DFT results

a-InGaZnO<sub>4</sub> at a low density of 5.53 g/cm³, O atom (bonded to 3 In and 1 Zn; 3.11 Å from the defect) at interstitial H (charge -1; as a hydroxyl; nearest metals In at 2.5 Å, In at 2.7 Å, Ga at 2.9 Å, In at 3.0 Å and Ga at 3.0 Å) by r²SCAN (remark: not checked against measurements; a learned potential made the glass; it may ionize in a larger cell; metals trap two of the electrons, and in HSE06 such forms are almost never as stable as charge +1; without the cell's charged background, about 0.2 eV higher per unit of positive charge; with the core hole its sign may differ) → O 1s XPS binding energy shift (initial-state approximation) referenced to the mean of all O sites in the defect-free film 0.11 eV, O 1s binding energy shift in the initial-state approximation, relative to the same atom without the defect -0.36 eV
a-InGaZnO (In:Ga:Zn = 1:3:2), O atom (bonded to 3 Ga and 1 Zn; 2.52 Å from the defect) at an O vacancy holding one H (charge +1; as H on metal; the missing O was bonded to 3 Ga and 1 Zn; nearest metals Ga at 1.8 Å, Ga at 2.2 Å, Ga at 2.3 Å, Zn at 2.3 Å and Ga at 2.9 Å) by r²SCAN (remark: not checked against measurements; a learned potential made the glass; without the cell's charged background, about 0.2 eV higher per unit of positive charge; with the core hole its sign may differ) → O 1s XPS binding energy shift (initial-state approximation) referenced to the mean of all O sites in the defect-free film 0.31 eV, O 1s binding energy shift in the initial-state approximation, relative to the same atom without the defect 0.37 eV
a-InGaZnO (In:Ga:Zn = 1:1:4), O atom (bonded to 1 In and 3 Zn; 3.31 Å from the defect) at an O vacancy holding one H (charge +1; as H on metal; the missing O was bonded to 4 Zn; nearest metals Zn at 2.0 Å, Zn at 2.0 Å, Zn at 2.0 Å, Zn at 3.0 Å and Zn at 3.4 Å) by r²SCAN (remark: not checked against measurements; a learned potential made the glass; without the cell's charged background, about 0.2 eV higher per unit of positive charge; with the core hole its sign may differ) → O 1s XPS binding energy shift (initial-state approximation) referenced to the mean of all O sites in the defect-free film -0.13 eV, O 1s binding energy shift in the initial-state approximation, relative to the same atom without the defect -0.01 eV
amorphous In-Ga-Zn oxide (In:Ga:Zn = 1:1:2), O atom (bonded to 1 In, 1 Ga and 2 Zn; 2.84 Å from the defect) at an O vacancy holding one H (charge +1; as H on metal; the missing O was bonded to 1 Ga and 2 Zn; nearest metals Ga at 1.8 Å, Zn at 2.0 Å, Zn at 2.5 Å, Zn at 3.5 Å and Zn at 3.7 Å) by r²SCAN (remark: not checked against measurements; a learned potential made the glass; without the cell's charged background, about 0.2 eV higher per unit of positive charge; with the core hole its sign may differ) → O 1s XPS binding energy shift (initial-state approximation) referenced to the mean of all O sites in the defect-free film 0.30 eV, O 1s binding energy shift in the initial-state approximation, relative to the same atom without the defect 0.10 eV
a-InGaZnO (In:Ga:Zn = 10:1:1), O atom (bonded to 4 In; 3.80 Å from the defect) at interstitial H (charge +1; as a hydroxyl; nearest metals Zn at 2.2 Å, In at 2.5 Å, In at 2.6 Å, In at 2.7 Å and In at 2.9 Å) by r²SCAN (remark: not checked against measurements; a learned potential made the glass; without the cell's charged background, about 0.2 eV higher per unit of positive charge; with the core hole its sign may differ) → O 1s XPS binding energy shift (initial-state approximation) referenced to the mean of all O sites in the defect-free film 0.62 eV, O 1s binding energy shift in the initial-state approximation, relative to the same atom without the defect -0.08 eV
a-InGaZnO (In:Ga:Zn = 4:1:1), O atom (bonded to 4 In; 3.13 Å from the defect) at interstitial H (charge -1; as a hydroxyl; nearest metals Zn at 2.3 Å, In at 2.5 Å, In at 2.6 Å, In at 2.6 Å and In at 2.8 Å) by r²SCAN (remark: not checked against measurements; a learned potential made the glass; it may ionize in a larger cell; metals trap two of the electrons, and in HSE06 such forms are almost never as stable as charge +1; without the cell's charged background, about 0.2 eV higher per unit of positive charge; with the core hole its sign may differ) → O 1s XPS binding energy shift (initial-state approximation) referenced to the mean of all O sites in the defect-free film -0.27 eV, O 1s binding energy shift in the initial-state approximation, relative to the same atom without the defect 0.06 eV
a-InGaZnO (In:Ga:Zn = 5:1:3), O atom (bonded to 1 In, 1 Ga and 2 Zn; 3.02 Å from the defect) at an O vacancy holding one H (charge +1; as H on metal; the missing O was bonded to 1 Ga and 2 Zn; nearest metals Ga at 1.8 Å, Zn at 2.0 Å, Zn at 2.3 Å, Zn at 2.9 Å and Zn at 3.2 Å) by r²SCAN (remark: not checked against measurements; a learned potential made the glass; without the cell's charged background, about 0.2 eV higher per unit of positive charge; with the core hole its sign may differ) → O 1s XPS binding energy shift (initial-state approximation) referenced to the mean of all O sites in the defect-free film 0.12 eV, O 1s binding energy shift in the initial-state approximation, relative to the same atom without the defect 0.21 eV
a-InGaZnO (In:Ga:Zn = 3:1:2), O atom (bonded to 2 In and 1 Zn; to 2 In, 1 Ga and 1 Zn without the defect; 2.02 Å from the defect) at an O vacancy (charge +2; the missing O was bonded to 3 In and 1 Zn; nearest metals Zn at 1.9 Å, In at 2.3 Å, In at 2.4 Å, In at 2.6 Å and In at 3.4 Å) by r²SCAN (remark: not checked against measurements; a learned potential made the glass; includes a lasting rearrangement of the glass; without the cell's charged background, about 0.2 eV higher per unit of positive charge; with the core hole its sign may differ) → O 1s XPS binding energy shift (initial-state approximation) referenced to the mean of all O sites in the defect-free film -0.05 eV, O 1s binding energy shift in the initial-state approximation, relative to the same atom without the defect -0.03 eV
Ga-Zn-O in the amorphous phase (Ga:Zn at. ratio 5:1), O atom (bonded to 3 Ga and 1 Zn; 3.27 Å from the defect) at interstitial H (charge -1; as H on metal; nearest metals Ga at 1.6 Å, Ga at 2.4 Å, Ga at 2.9 Å, Ga at 3.0 Å and Zn at 3.1 Å) by r²SCAN (remark: not checked against measurements; a learned potential made the glass; usually not the lowest form at this charge; without the cell's charged background, about 0.2 eV higher per unit of positive charge; with the core hole its sign may differ) → O 1s XPS binding energy shift (initial-state approximation) referenced to the mean of all O sites in the defect-free film 0.84 eV, O 1s binding energy shift in the initial-state approximation, relative to the same atom without the defect 0.12 eV
In-Ga-O in the amorphous phase (In:Ga at. ratio 3:1), O atom (bonded to 1 In and 2 Ga; 2.80 Å from the defect) at interstitial H (charge -1; as H on metal; nearest metals In at 1.8 Å, In at 2.0 Å, Ga at 2.8 Å, In at 3.0 Å and Ga at 3.1 Å) by r²SCAN (remark: not checked against measurements; a learned potential made the glass; usually not the lowest form at this charge; without the cell's charged background, about 0.2 eV higher per unit of positive charge; with the core hole its sign may differ) → O 1s XPS binding energy shift (initial-state approximation) referenced to the mean of all O sites in the defect-free film -0.23 eV, O 1s binding energy shift in the initial-state approximation, relative to the same atom without the defect -0.15 eV
In-Zn-O in the amorphous phase (In:Zn at. ratio 1:2), O atom (bonded to 1 In and 3 Zn; 3.74 Å from the defect) at an O vacancy holding one H (charge +1; as H on metal; the missing O was bonded to 1 In and 2 Zn; nearest metals Zn at 1.9 Å, In at 2.0 Å, Zn at 2.0 Å, In at 3.2 Å and Zn at 3.3 Å) by r²SCAN (remark: not checked against measurements; a learned potential made the glass; without the cell's charged background, about 0.2 eV higher per unit of positive charge; with the core hole its sign may differ) → O 1s XPS binding energy shift (initial-state approximation) referenced to the mean of all O sites in the defect-free film 0.01 eV, O 1s binding energy shift in the initial-state approximation, relative to the same atom without the defect 0.09 eV
amorphous In-Ga-Zn oxide (In:Ga:Zn = 2:1:1), O atom (bonded to 1 In, 1 Ga and 1 Zn; to 1 In, 1 Ga and 2 Zn without the defect; 2.65 Å from the defect) at an O vacancy holding two H (charge 0; as two H on metals; the missing O was bonded to 1 In, 1 Ga and 1 Zn; nearest metals Zn at 1.5 Å, Ga at 2.0 Å, In at 2.2 Å, Ga at 2.8 Å and Zn at 3.7 Å) by r²SCAN (remark: not checked against measurements; a learned potential made the glass; with the core hole its sign may differ) → O 1s XPS binding energy shift (initial-state approximation) referenced to the mean of all O sites in the defect-free film -0.01 eV, O 1s binding energy shift in the initial-state approximation, relative to the same atom without the defect -0.31 eV
a-InGaZnO (In:Ga:Zn = 1:2:1), O atom (bonded to 1 In and 2 Ga; 3.36 Å from the defect) at an O vacancy (charge 0; the missing O was bonded to 3 Ga; nearest metals Ga at 1.5 Å, Ga at 1.7 Å, Ga at 2.6 Å, Ga at 3.4 Å and Zn at 3.4 Å) by r²SCAN (remark: not checked against measurements; a learned potential made the glass; with the core hole its sign may differ) → O 1s XPS binding energy shift (initial-state approximation) referenced to the mean of all O sites in the defect-free film 0.23 eV, O 1s binding energy shift in the initial-state approximation, relative to the same atom without the defect 0.21 eV
In-Zn-O in the amorphous phase (In:Zn at. ratio 1:3), O atom (bonded to 2 In and 2 Zn; 3.91 Å from the defect) at an O vacancy holding one H (charge +1; as H on metal; the missing O was bonded to 1 In and 3 Zn; nearest metals Zn at 2.0 Å, Zn at 2.0 Å, In at 2.4 Å, Zn at 2.4 Å and Zn at 3.2 Å) by r²SCAN (remark: not checked against measurements; a learned potential made the glass; without the cell's charged background, about 0.2 eV higher per unit of positive charge; with the core hole its sign may differ) → O 1s XPS binding energy shift (initial-state approximation) referenced to the mean of all O sites in the defect-free film 0.18 eV, O 1s binding energy shift in the initial-state approximation, relative to the same atom without the defect 0.05 eV
In-Zn-O in the amorphous phase (In:Zn at. ratio 5:1), O atom (bonded to 3 In and 1 Zn; 3.12 Å from the defect) at an O vacancy (charge 0; the missing O was bonded to 3 In; nearest metals In at 1.9 Å, In at 2.5 Å, In at 2.5 Å, In at 3.1 Å and In at 3.3 Å) by r²SCAN (remark: not checked against measurements; a learned potential made the glass; it may ionize in a larger cell; with the core hole its sign may differ) → O 1s XPS binding energy shift (initial-state approximation) referenced to the mean of all O sites in the defect-free film -0.21 eV, O 1s binding energy shift in the initial-state approximation, relative to the same atom without the defect 0.06 eV
amorphous In-Ga-Zn oxide (In:Ga:Zn = 2:1:2), O atom (of a hydroxyl; neighbours In at 2.12 Å (which has 6 O), In at 2.20 Å (5 O), Zn at 2.27 Å (5 O); H at 0.987 Å; 0.99 Å from the defect) at interstitial H (charge -1; as a hydroxyl; nearest metals Zn at 2.6 Å, In at 2.7 Å, In at 2.7 Å, In at 2.8 Å and Zn at 3.0 Å) by r²SCAN (remark: not checked against measurements; a learned potential made the glass; metals trap two of the electrons, and in HSE06 such forms are almost never as stable as charge +1; includes a lasting rearrangement of the glass; without the cell's charged background, about 0.2 eV higher per unit of positive charge; with the core hole its sign may differ) → O 1s XPS binding energy shift (initial-state approximation) referenced to the mean of all O sites in the defect-free film -0.13 eV, O 1s binding energy shift in the initial-state approximation, relative to the same atom without the defect 0.46 eV
a-InGaZnO (In:Ga:Zn = 3:1:1), O atom (bonded to 2 In and 2 Zn; 2.62 Å from the defect) at interstitial H (charge +1; as a hydroxyl; nearest metals In at 2.6 Å, Zn at 2.7 Å, In at 2.7 Å, Ga at 2.7 Å and In at 2.8 Å) by r²SCAN (remark: not checked against measurements; a learned potential made the glass; without the cell's charged background, about 0.2 eV higher per unit of positive charge; with the core hole its sign may differ) → O 1s XPS binding energy shift (initial-state approximation) referenced to the mean of all O sites in the defect-free film 0.55 eV, O 1s binding energy shift in the initial-state approximation, relative to the same atom without the defect 0.01 eV
amorphous In-Ga-Zn oxide (In:Ga:Zn = 2:1:3), O atom (neighbours Ga at 1.86 Å (which has 4 O), Ga at 1.96 Å (5 O), In at 2.24 Å (6 O), Ga at 2.33 Å (5 O)), defect-free, quenched sample 1 by r²SCAN (remark: not checked against measurements; a learned potential made the glass) → O 1s XPS binding energy shift (initial-state approximation) referenced to the mean of all O sites in the defect-free film 0.38 eV
In-Ga-O in the amorphous phase (In:Ga at. ratio 1:2), O atom (bonded to 2 In and 2 Ga; 3.41 Å from the defect) at an O vacancy (charge 0; the missing O was bonded to 1 In and 2 Ga; nearest metals Ga at 1.6 Å, Ga at 1.8 Å, In at 2.2 Å, Ga at 3.2 Å and Ga at 3.5 Å) by r²SCAN (remark: not checked against measurements; a learned potential made the glass; with the core hole its sign may differ) → O 1s XPS binding energy shift (initial-state approximation) referenced to the mean of all O sites in the defect-free film 0.52 eV, O 1s binding energy shift in the initial-state approximation, relative to the same atom without the defect 0.16 eV
amorphous Ga2O3, O atom (bonded to 3 Ga; 3.75 Å from the defect) at an O vacancy (charge +2; the missing O was bonded to 2 Ga; nearest metals Ga at 2.4 Å, Ga at 2.7 Å, Ga at 3.0 Å, Ga at 3.3 Å and Ga at 3.5 Å) by r²SCAN (remark: not checked against measurements; a learned potential made the glass; without the cell's charged background, about 0.2 eV higher per unit of positive charge; with the core hole its sign may differ) → O 1s XPS binding energy shift (initial-state approximation) referenced to the mean of all O sites in the defect-free film 0.41 eV, O 1s binding energy shift in the initial-state approximation, relative to the same atom without the defect 0.55 eV
In-Ga-O in the amorphous phase (In:Ga at. ratio 1:1), O atom (bonded to 1 In and 2 Ga; 2.86 Å from the defect) at an O vacancy (charge 0; the missing O was bonded to 1 In and 3 Ga; nearest metals In at 1.5 Å, Ga at 1.6 Å, Ga at 2.7 Å, Ga at 2.7 Å and Ga at 3.1 Å) by r²SCAN (remark: not checked against measurements; a learned potential made the glass; includes a lasting rearrangement of the glass; with the core hole its sign may differ) → O 1s XPS binding energy shift (initial-state approximation) referenced to the mean of all O sites in the defect-free film 0.07 eV, O 1s binding energy shift in the initial-state approximation, relative to the same atom without the defect 0.22 eV
amorphous In-Zn oxide (In:Zn = 2:1), O atom (bonded to 3 In; 2.43 Å from the defect) at an O vacancy holding two H (charge 0; as two H on metals; the missing O was bonded to 2 In and 2 Zn; nearest metals In at 2.1 Å, Zn at 2.2 Å, Zn at 2.3 Å, In at 2.3 Å and Zn at 3.3 Å) by r²SCAN (remark: not checked against measurements; a learned potential made the glass; with the core hole its sign may differ) → O 1s XPS binding energy shift (initial-state approximation) referenced to the mean of all O sites in the defect-free film 0.02 eV, O 1s binding energy shift in the initial-state approximation, relative to the same atom without the defect 0.13 eV
Ga-Zn-O in the amorphous phase (Ga:Zn at. ratio 2:1), O atom (bonded to 2 Ga and 2 Zn; to 2 Ga and 1 Zn without the defect; 2.89 Å from the defect) at an O vacancy (charge +2; the missing O was bonded to 2 Ga and 2 Zn; nearest metals Ga at 1.8 Å, Zn at 2.3 Å, Zn at 2.6 Å, Ga at 2.6 Å and Zn at 3.0 Å) by r²SCAN (remark: not checked against measurements; a learned potential made the glass; includes a lasting rearrangement of the glass; without the cell's charged background, about 0.2 eV higher per unit of positive charge; with the core hole its sign may differ) → O 1s XPS binding energy shift (initial-state approximation) referenced to the mean of all O sites in the defect-free film 0.31 eV, O 1s binding energy shift in the initial-state approximation, relative to the same atom without the defect 0.89 eV
In-Zn-O in the amorphous phase (In:Zn at. ratio 1:1), O atom (bonded to 4 In; 3.66 Å from the defect) at interstitial H (charge -1; as a hydroxyl; nearest metals Zn at 2.0 Å, In at 2.4 Å, In at 2.7 Å, In at 2.7 Å and In at 3.0 Å) by r²SCAN (remark: not checked against measurements; a learned potential made the glass; metals trap two of the electrons, and in HSE06 such forms are almost never as stable as charge +1; without the cell's charged background, about 0.2 eV higher per unit of positive charge; with the core hole its sign may differ) → O 1s XPS binding energy shift (initial-state approximation) referenced to the mean of all O sites in the defect-free film -0.61 eV, O 1s binding energy shift in the initial-state approximation, relative to the same atom without the defect 0.04 eV
amorphous In-Ga-Zn oxide (In:Ga:Zn = 3:2:1), O atom (bonded to 1 In, 2 Ga and 1 Zn; to 1 In and 2 Ga without the defect; 3.53 Å from the defect) at an O vacancy (charge 0; the missing O was bonded to 2 In and 1 Zn; nearest metals In at 1.6 Å, In at 2.3 Å, Ga at 2.8 Å, Zn at 2.9 Å and Ga at 3.4 Å) by r²SCAN (remark: not checked against measurements; a learned potential made the glass; with the core hole its sign may differ) → O 1s XPS binding energy shift (initial-state approximation) referenced to the mean of all O sites in the defect-free film 0.47 eV, O 1s binding energy shift in the initial-state approximation, relative to the same atom without the defect 0.01 eV
In-Zn-O in the amorphous phase (In:Zn at. ratio 1:5), O atom (bonded to 4 Zn; 2.86 Å from the defect) at interstitial H (charge -1; as H on metal; nearest metals Zn at 1.6 Å, Zn at 1.7 Å, Zn at 2.4 Å, Zn at 2.6 Å and Zn at 3.1 Å) by r²SCAN (remark: not checked against measurements; a learned potential made the glass; usually not the lowest form at this charge; without the cell's charged background, about 0.2 eV higher per unit of positive charge; with the core hole its sign may differ) → O 1s XPS binding energy shift (initial-state approximation) referenced to the mean of all O sites in the defect-free film -0.31 eV, O 1s binding energy shift in the initial-state approximation, relative to the same atom without the defect 0.04 eV
In-Ga-O in the amorphous phase (In:Ga at. ratio 2:1), O atom (neighbours Ga at 1.88 Å (which has 4 O), Ga at 1.90 Å (4 O), In at 2.13 Å (5 O); 2.63 Å from the defect) at interstitial H (charge -1; as H on metal; nearest metals In at 1.9 Å, Ga at 2.4 Å, In at 2.6 Å, Ga at 2.9 Å and In at 3.0 Å) by r²SCAN (remark: not checked against measurements; a learned potential made the glass; usually not the lowest form at this charge; without the cell's charged background, about 0.2 eV higher per unit of positive charge; with the core hole its sign may differ) → O 1s XPS binding energy shift (initial-state approximation) referenced to the mean of all O sites in the defect-free film 0.00 eV, O 1s binding energy shift in the initial-state approximation, relative to the same atom without the defect -0.37 eV